r2SCAN molecular dynamics run on initially bare Si(100), with buckled dimers (p(2×2)), after adding 13.5 F per nm², one impact of a neutral 50 eV Ar atom, incident at 75° from the normal, on a line that passes 1.42 Å from F 0.9 Å above the top and 1.69 Å from F 0.3 Å above the top, slab at 0 K, depths below the host's highest atom, negative above it (remark: one trajectory, not a mean) finished: depth of the projectile at t = 26 fs = -2.85 Å, depth of the projectile at t = 30.2 fs = -2.72 Å, depth of the projectile at t = 40.5 fs = -2.45 Å, depth of the projectile at t = 56.5 fs = -2.42 Å, depth of the projectile at t = 87.4 fs = -2.78 Å, depth of the projectile at t = 118.2 fs = -3.38 Å
r2SCAN molecular dynamics run on bare Pt(111), one impact of a neutral 14.3 eV Xe atom, incident at 45° from the normal, on a line that passes 1.37 Å from Pt at the top and 0.74 Å from Pt at the top, slab at 0 K, depths below the host's highest atom, negative above it (remark: one trajectory, not a mean) finished: depth of the projectile at t = 1.3 fs = -4.37 Å, depth of the projectile at t = 16.5 fs = -3.87 Å, depth of the projectile at t = 30.6 fs = -3.41 Å, depth of the projectile at t = 44.8 fs = -2.95 Å, depth of the projectile at t = 59 fs = -2.49 Å, depth of the projectile at t = 73.7 fs = -2.06 Å
r2SCAN molecular dynamics run on clean (100)-oriented tungsten surface, one impact of a neutral 25 eV He atom, incident at 90° to the surface plane, undeflected path 1.18 and 1.37 Å from W atoms at the top and 1.5 Å below it, respectively, target temperature 0 K, depth increasing inward from the highest host atom (remark: one trajectory, not a mean) finished: depth of the projectile at t = 12.3 fs = 0.51 Å, depth of the projectile at t = 14.5 fs = 1.04 Å, depth of the projectile at t = 24.7 fs = 1.54 Å, depth of the projectile at t = 31.7 fs = 0.36 Å, depth of the projectile at t = 33.1 fs = 0.28 Å, depth of the projectile at t = 45.1 fs = -1.37 Å
r2SCAN molecular dynamics run on (0001)-oriented graphite, one impact of a neutral 14 eV Ar atom, incidence angle 60° from the surface normal, impact parameters 1.38 and 1.31 Å to two top-layer C atoms, slab at 0 K, depth measured from the topmost host atom, positive inward (remark: one trajectory, not a mean) finished: depth of the projectile at t = 43.9 fs = -1.95 Å, depth of the projectile at t = 51.4 fs = -1.91 Å, depth of the projectile at t = 70.5 fs = -2.13 Å, depth of the projectile at t = 89.8 fs = -2.59 Å, depth of the projectile at t = 118.5 fs = -3.37 Å, depth of the projectile at t = 137.7 fs = -3.90 Å
r2SCAN molecular dynamics run on adsorbate-free monoclinic HfO2(-111), one impact of a neutral 50 eV Ar atom, normal impact, in-plane distance from the aim point 0.80 Å for O (depth 1.2 Å) and 1.59 Å for Hf (depth 1.2 Å), sample at 0 K, depths referenced to the topmost host atom, negative outward (remark: one trajectory, not a mean) finished: depth of the projectile at t = 25.2 fs = 0.55 Å, depth of the projectile at t = 30.4 fs = 0.94 Å, depth of the projectile at t = 79.3 fs = 2.66 Å, depth of the projectile at t = 173.9 fs = 2.07 Å, depth of the projectile at t = 244.6 fs = 2.77 Å, depth of the projectile at t = 384.7 fs = 1.40 Å